First-principles data

With PET-OMat-S (machine-learned potential), we obtain for Hf4NiPd7Sn4 (P-43m, cubic) (remark: doubtful: the cell and its end members may not have kept one structure) an energy of mixing from HfPd2Sn and HfNi2Sn in the Fm-3m structure of 8.192 meV/atom.